Simulation summary

Sc2SiGe (Amm2) (+2.25% shear strain between [010] and [001]) was studied in r²SCAN, where its computed band gap equals 0.00 eV. KLiO (P4/nmm, no. 129) was studied in TASK, where its electron effective mass equals 0.96 m_e. WRu2Ni (P4/mmm) (+2% uniaxial strain along [001], other dimensions held) was studied in r²SCAN-L, where its density of states within about 0.2 eV of the Fermi energy equals 0.651 states/eV per atom, its mean Fermi velocity ⟨vF⟩ equals 4.245 10⁵ m/s, its ΔE vs. the undeformed cell equals 6.315 meV atom⁻¹ and its σ (uniaxial, tension positive) equals 7.790 GPa. HfCoP (P-6m2, no. 187) was studied in PBEsol+DMFT, where its maximum long-time d-shell magnetic moment in the paramagnetic phase equals 0.140 Bohr magnetons, its largest equal-time local magnetic moment of any d shell equals 1.358 Bohr magnetons and its m*/m_band equals 1.243. MnSnF6 (P-1, no. 2) was studied in PBEsol+DMFT (remark: not the ground state), where its maximum long-time d-shell magnetic moment in the paramagnetic phase equals 4.917 Bohr magnetons and its largest equal-time local magnetic moment of any d shell equals 4.926 Bohr magnetons. Ag4TiTe2S2 (C2, no. 5) was studied in HSE, where its maximum zone-centre phonon frequency ω_max of the modelled cell equals 388.9 1/cm and its ΔH_mix relative to Ag4TiTe4 (I-42m) and Ag4TiS4 (I-42m) equals 1.873 meV atom⁻¹. Ba3GeN (Pm-3m, no. 221) (constrained to the Ba3SnN lattice) was studied in LDA, where its computed band gap equals 0.00 eV. chalcopyrite CuBSe2 was studied in TASK, where its computed band gap equals 2.13 eV.